1. the gas-phase dissociation i-C3F7OCH3 → CF3CF(O)CF3 + CH3, parent molecule: heptafluoroisopropyl methyl ether: B2GP-PLYP-D3(BJ)//ωB97X-D3(BJ) (remark: not checked against measurements) 0 K bond dissociation energy 3.68 eV